Compound & Space group & Theory & Computed E$_{gap}$ [eV] \\
\hline
Al5P2As2Sb & Cm & HSE06 & 1.47 \\